Calculated properties

HSE06-D3(BJ)//r²SCAN+rVV10 gives the reaction Mg(C5H5)2(g) → MgC5H5* + C5H5* (dissociative adsorption; MgC5H5 goes to the P atom and C5H5 to the Ga atom) at two bonded surface atoms (bare Ga and bare P) on clean GaP(110) surface (surface supercell of 1.25 nm²) (remark: r2SCAN+rVV10 missed its lab check on barriers; the saddle covers only part of the step) a transition-state energy relative to the adsorbed state of 1.30 eV, an energy of the transition state above the separated reactants of -0.21 eV, an activation energy for the back reaction of 0.82 eV and a max(E_j − E_i) over all states i and later states j of the reaction path of 1.30 eV.
HSE06-D3(BJ)//r²SCAN+rVV10 predicts that the reaction CHO2* + H* → H2 + CO2* at a full inhibitor layer of HCOOH (bound by HCOOH + OH* → CHO2* + H2O; 4.5 per nm²) on amorphous Al2O3 with 7.2 OH per nm² (1.11 nm² cell) (remark: r2SCAN+rVV10 missed its lab check on layers' densities and losses; one patch of a glass that a learned potential made; the initial surface has a lower form; the slab has a lower form) has an energy barrier of 2.11 eV.
HSE06-D3(BJ)//r²SCAN+rVV10 predicts that the etch step (*Ge)2(*SiH)GeH + H2O(g) → (*Ge)2GeH(OH) + *SiH2 (H2O breaking the Ge-Si dimer bond) on Si0.5Ge0.5(100)-(2×1), with one H on each dimer atom (1.22 nm² cell) (remark: r2SCAN+rVV10 missed its lab check on barriers; one random arrangement of the alloy) has a ΔE‡ relative to the adsorbed state of 1.53 eV, a ΔE_TS (relative to the separated reactants) of 1.30 eV, an energy barrier for the back reaction of 1.30 eV and a largest cumulative energy rise between any state and a later one on the reaction pathway of 1.53 eV.
r²SCAN+rVV10 predicts that the reaction C6H11* + H2O → C6H12O + H* at a full inhibitor layer of 3-hexyne (bound by hexyne + H* → C6H11*; 3.0 per nm²) on hydroxylated monoclinic ZrO₂(1̄11) facet bearing 4.5 bridging OH groups per square nanometer (supercell area of 1.33 nm²) (remark: this method missed its lab check on layers' densities and losses; a higher saddle may lie on the way) has a ΔE‡ (from the adsorbed state) of 2.74 eV and a saddle-point energy relative to the isolated reactants of 1.49 eV.
r²SCAN+rVV10 gives the etch step (*O)3Si(CH3) + O(g) → (*O)3Si(CH2•) + OH(g) (O• taking H) on hydroxylated (101) surface of α-cristobalite SiO₂ with 4.9 single silanol groups nm⁻² (cell area 1.63 nm²) (remark: this method missed its lab check on barriers; semilocal DFT tends to lower or remove radicals' barriers) a ΔE‡ relative to the adsorbed state of 0.09 eV, a ΔE_TS (relative to the separated reactants) of -0.18 eV, a reverse activation barrier relative to the adsorbed products of 0.51 eV and a highest overall barrier between any state and a later state, with the desorption step counted of 0.53 eV.
r²SCAN+rVV10 gives the reaction Mo(PhEt)2 → C16H19Mo* + H* (by C-H scission; Mo(PhEt)2 = bis(ethylbenzene)molybdenum) at a full inhibitor layer of bis(dimethylamino)dimethylsilane (bound by SiMe2(NMe2)2 → SiC6H17N2* + ½ H2; 2.0 per nm²) on clean Mo(110) (supercell area of 1.54 nm²) (remark: not checked against measurements; the inhibitors move aside, over an unknown barrier) a ΔE‡ (from the adsorbed state) of 1.48 eV.
RPBE//r²SCAN+rVV10 gives the reaction PH3(g) → PH2* + H* (dissociative adsorption) at the two atoms of one dimer (bare Si and bare Si) on 2×1-reconstructed Si(001), otherwise Cl-terminated (surface supercell of 2.36 nm²) (remark: r2SCAN+rVV10 missed its lab check on barriers) a transition-state energy relative to the adsorbed state of 0.64 eV, an energy of the transition state above the separated reactants of -0.18 eV and an activation energy for the back reaction of 1.65 eV.
r²SCAN+rVV10 predicts that the reaction SiH4(g) → SiH3* + H* (dissociative adsorption) at the two atoms of one dimer (bare Ge and bare Ge) on adsorbate-free Ge(001)-(2×1) (surface supercell of 2.56 nm²) (remark: this method missed its lab check on barriers) has a transition-state energy relative to the adsorbed state of 0.57 eV, an energy of the transition state above the separated reactants of 0.20 eV, an activation energy for the back reaction of 1.74 eV and a max(E_j − E_i) over all states i and later states j of the reaction path of 0.57 eV.
r²SCAN+rVV10 gives the reaction RuO4 → RuO3* + O* (dissociative adsorption) on clean W(110) (surface supercell of 1.13 nm²) (remark: this method missed its lab check on barriers; a higher saddle may lie on the way; a lower path may exist; a structure isn't fully relaxed; other bonds change too; the path was followed in a higher electronic state; the saddle covers only a later part of the step) a forward barrier from the beginning of the reaction path of 3.88 eV, an energy of the transition state above the separated reactants of -8.66 eV and an activation energy for the back reaction of 0.99 eV.
HSE06-D3(BJ)//r²SCAN+rVV10 with a ωB97M-V cluster correction predicts that the etch step (*N)2(*NH)SiF + HCl(g) + NH3(g) → (*N)2SiClF···*NH2 + NH3(g) (HCl adding across the Si-N back bond (to *NH), with NH3 as the proton's relay) on β-Si₃N₄(0001) surface with 6.0 NH₂ groups and 6.0 NH groups per nm² (in-plane cell area of 1.50 nm²) (remark: r2SCAN+rVV10 missed its lab check on barriers; a higher saddle may lie on the way; the saddle covers only a later part of the step) has a forward barrier from the starting geometry of the path of 2.57 eV and a ΔE_TS vs. isolated reactants of 1.38 eV.
r²SCAN+rVV10 gives the etch step HBr(g) → Br (on 3 Y) + H (on 1 O) (HBr splitting its H-Br bond, starting over Y and O) on bare bixbyite Y2O3(111) (1.94 nm² cell) (remark: not checked against measurements; no saddle was found) a forward barrier from the starting geometry of the path of 0.00 eV.
rev-vdW-DF2//r²SCAN+rVV10 predicts that the reaction AlHMe2 → C2H6Al* + H* (by C-H scission, with the H going to the surface's N; AlHMe2 = hydridodimethylaluminium) on clean (100) surface of TiN (supercell area of 1.16 nm²) (remark: r2SCAN+rVV10 missed its lab check on barriers) has a ΔE‡ (from the adsorbed state) of 1.51 eV and a saddle-point energy relative to the isolated reactants of -0.71 eV.
rev-vdW-DF2//r²SCAN+rVV10 gives the etch step *Hf + *OH + HF(g) → *Hf-F + H2O(g) (HF turning OH into H2O) on hydroxylated (1̄11) surface of monoclinic HfO₂, with 2.3 terminal OH, 2.3 bridging OH and 2.3 H₂O per nm² (cell area 1.31 nm²) (remark: not checked against measurements) a ΔE‡ relative to the adsorbed state of 0.17 eV, a ΔE_TS (relative to the separated reactants) of -0.59 eV and a reverse activation barrier relative to the adsorbed products of 0.71 eV.
RPBE//r²SCAN+rVV10 predicts that the etch step CHF3(g) → CHF2 (on 1 Cu) + F (on 3 Cu) (CHF3 breaking its C-F bond) on clean Cu(111) (cell area 0.88 nm²) (remark: not checked against measurements) has a ΔE‡ relative to the adsorbed state of 1.95 eV, a ΔE_TS (relative to the separated reactants) of 2.10 eV, an energy barrier for the back reaction of 0.85 eV and a largest cumulative energy rise between any state and a later one on the reaction pathway of 2.10 eV.
r²SCAN+rVV10 predicts that the reaction Ga(CH3)3(g) → Ga(CH3)2* + CH3* (dissociative adsorption; Ga(CH3)2 goes to the N atom and CH3 to the Ga atom) at two bonded surface atoms (bare Ga and bare N) on bare GaN (101̄0) slab subjected to +3.0% in-plane strain (surface supercell of 1.40 nm²) (remark: this method missed its lab check on barriers; no saddle was found; the barrier from the intact adsorbed state is unknown) has a forward barrier from the beginning of the reaction path of 0.00 eV.
rev-vdW-DF2//r²SCAN+rVV10 predicts that the reaction In (adatom) + Ga (top layer) → In (top layer) + Ga (adatom) (an adatom's exchange into the top layer) on clean GaAs(110) surface (surface supercell of 1.35 nm²) (remark: not checked against measurements) has an energy barrier of 1.30 eV and an activation energy for the back reaction of 0.86 eV.
optB88-vdW//r²SCAN+rVV10 predicts that the reaction EtOH → OEt* + H* (by O-H scission; EtOH = ethanol) on clean Pt(111) (supercell area of 1.07 nm²) (remark: r2SCAN+rVV10 missed its lab check on barriers; its electronic state is in doubt) has a ΔE‡ (from the adsorbed state) of 0.85 eV and a saddle-point energy relative to the isolated reactants of 0.15 eV.
RPBE//r²SCAN+rVV10 predicts that the etch step *AlCl2 + *Cl → AlCl3(g) (the Al is an adatom, and takes Cl from the terrace) on NiAl(110) with 4.3 chlorine atoms per square nanometre on the terrace (cell area 0.92 nm²) (remark: not checked against measurements) has a reaction barrier of 0.21 eV, a reverse activation barrier relative to the adsorbed products of 0.35 eV and a highest overall barrier between any state and a later state, with the desorption step counted of 0.63 eV.
rev-vdW-DF2//r²SCAN+rVV10 predicts that the reaction MoOCl4 → MoOCl3* + Cl* on native oxide of molybdenum, modeled as amorphous MoO₃ with 4.1 OH per nm² (supercell area of 1.46 nm²) (remark: r2SCAN+rVV10 missed its lab check on barriers; from a constrained structure, not a true saddle; one patch of a glass that a learned potential made) has a ΔE‡ (from the adsorbed state) of 0.58 eV and a saddle-point energy relative to the isolated reactants of -0.20 eV.
RPBE//r²SCAN+rVV10 gives the reaction Me* → CH2* + H* (ligand's decomposition on a metal; following CH4 → Me* + H) on clean Ir(111) (surface supercell of 1.02 nm²) an energy barrier of 0.50 eV and an activation energy for the back reaction of 0.31 eV.
RPBE//r²SCAN+rVV10 predicts that the reaction H* + H* → H2(g) (recombinative desorption) at the two atoms of one dimer (Ge-H and Ge-H) on otherwise clean 2×1 surface of fully strained Ge₀.₈₇₅Sn₀.₁₂₅(001) on Ge, in-plane strain −1.9% (surface supercell of 2.56 nm²) (remark: r2SCAN+rVV10 missed its lab check on barriers; a higher saddle may lie on the way; one random arrangement of the alloy; other bonds change too; the surface rearranged as it relaxed) has an energy barrier of 1.71 eV and an E_a,rev (from adsorbed products) of 1.03 eV.
HSE06-D3(BJ)//r²SCAN+rVV10 gives the reaction H* + H* → H2(g) (recombinative desorption) at neighbouring atoms of two dimers in one row (Ge-H and Ge-H) on H-terminated Ge(001)-(2×1) with a single C atom as the dimer partner of the first atom (surface supercell of 2.56 nm²) (remark: r2SCAN+rVV10 missed its lab check on barriers) an energy barrier of 1.77 eV and an E_a,rev (from adsorbed products) of 0.21 eV.